* dissociation of an isolated AlH3(PH3) molecule into AlH2(PH3) and H⁻ upon capture of a free electron: ωB97M-V//ωB97X-D3(BJ) (remark: not checked against measurements) thermochemical threshold energy at 0 K 2.90 eV
* electron-impact ion-pair formation from gas-phase CrOCl3 giving CrCl3⁺ and O⁻: CCSD(T)//ωB97X-D3(BJ) (remark: not checked against measurements; some of this molecule's thresholds have a large triples correction) thermochemical threshold energy at 0 K 13.09 eV
* the gas-phase dissociative electron attachment e⁻ + IrBr4 → IrBr3⁻ + Br: r²SCAN-D4//ωB97X-D3(BJ) (remark: not checked against measurements; a ground state's spin is unsure) thermochemical threshold energy at 0 K -0.99 eV
* the gas-phase ion-pair formation e⁻ + TiCpF3 → TiF3⁻ + Cp⁺ + e⁻: PBE0-D3(BJ)//ωB97X-D3(BJ) (remark: not checked against measurements) thermochemical threshold energy at 0 K 10.41 eV
* the gas-phase dissociative electron attachment e⁻ + HfHCl2 → HfHCl⁻ + Cl: PBE0-D3(BJ)//ωB97X-D3(BJ) (remark: not checked against measurements) thermochemical threshold energy at 0 K 4.48 eV
* the gas-phase dissociative electron attachment e⁻ + 1,3-C4F6 → C2F3⁻ + C2F3, parent molecule: hexafluoro-1,3-butadiene: B2GP-PLYP-D3(BJ)//ωB97X-D3(BJ) (remark: not checked against measurements) thermochemical threshold energy at 0 K 3.13 eV
* gas-phase dissociative electron attachment e⁻ + GeCp(OH) → GeCp + OH⁻: CCSD(T)//ωB97X-D3(BJ) (remark: not checked against measurements) thermochemical threshold energy at 0 K 2.60 eV
* gas-phase dissociative ionization e⁻ + Ge(O)Me2 → GeMe2 + O⁺ + 2 e⁻: B2GP-PLYP-D3(BJ)//ωB97X-D3(BJ) (remark: not checked against measurements; a structure keeps a stray imaginary mode) thermochemical threshold energy at 0 K 18.48 eV
* gas-phase dissociative electron attachment e⁻ + SiEtF2 → SiF2⁻ + C2H5: r²SCAN-D4//ωB97X-D3(BJ) (remark: not checked against measurements) thermochemical threshold energy at 0 K 1.24 eV
* electron-impact ion-pair formation from gas-phase C2F3Br giving CF2CBr⁺ and F⁻, parent molecule: bromotrifluoroethylene: r²SCAN-D4//ωB97X-D3(BJ) (remark: not checked against measurements; a ground state's spin is unsure) thermochemical threshold energy at 0 K 10.87 eV
* gas-phase dissociative electron attachment e⁻ + InMe(SiH3) → InMe⁻ + SiH3: r²SCAN-D4//ωB97X-D3(BJ) (remark: not checked against measurements) thermochemical threshold energy at 0 K 0.83 eV
* EI fragmentation GaCl(NH3) + e⁻ → [NH3]⁺ + GaCl + 2e⁻ (gas phase): r²SCAN-D4//ωB97X-D3(BJ) (remark: not checked against measurements) thermochemical threshold energy at 0 K 10.36 eV
* EI fragmentation SiH2(SH) + e⁻ → [SH]⁺ + SiH2 + 2e⁻ (gas phase): r²SCAN-D4//ωB97X-D3(BJ) (remark: not checked against measurements) thermochemical threshold energy at 0 K 13.54 eV
* gas-phase dissociative ionization e⁻ + SnMe2(SiH3) → SnMe(SiH3)⁺ (rearranged) + CH3 + 2 e⁻: PBE0-D3(BJ)//ωB97X-D3(BJ) (remark: not checked against measurements) thermochemical threshold energy at 0 K 8.90 eV
* gas-phase ion-pair formation e⁻ + MgCl(SMe) → MgCl⁺ + SMe⁻ + e⁻: ωB97M-V//ωB97X-D3(BJ) (remark: not checked against measurements) thermochemical threshold energy at 0 K 9.05 eV
* the gas-phase dissociative ionization e⁻ + RuO2Br2 → RuOBr2 + O⁺ + 2 e⁻: ωB97M-V//ωB97X-D3(BJ) (remark: not checked against measurements; a ground state's spin is unsure) thermochemical threshold energy at 0 K 17.31 eV